{"formula": "Hf2TiSiC4", "sg": "P3m1", "xc": "HSE06", "cell length a [angstrom]": 3.406, "unit-cell parameter c [angstrom]": 10.97, "density ρ [g/cc]": 7.244, "mean NN distance [angstrom]": 2.019, "shortest interatomic contact [angstrom]": 1.904}